Computed values

[hybrid DFT (HSE06)] hexagonal gallium nitride, lithium–lithium defect pair (Li_i–Li_Ga), charge 0, spin 1/2, about Cs symmetry, nucleus: Ga with 4 N at 1.94 to 1.95 Å, 4.36 Å from the atom with the most spin, mean of 2 alike: nuclear quadrupole coupling constant (NQCC) of gallium-69 = 3.52 MHz, asymmetry of the EFG tensor = 0.39, site spin magnetisation (Voronoi-cell integration) = 0.001 electrons, site-projected net spin of s character (PAW sphere) = -0.001 electrons, p contribution to the site's PAW-sphere spin magnetisation = 0.001 electrons, N_d↑ − N_d↓ in the atom's PAW sphere = 0.001 electrons